First-principles data

orthorhombic ordered Cs₁.₅Rb₀.₅SbF₅ in Amm2 | TPSSh (remark: doubtful: it includes the strain energy of another functional's geometry) | ΔE_mix vs. Cmcm Rb₂SbF₅ and Cmcm Cs₂SbF₅ 0.876 meV per atom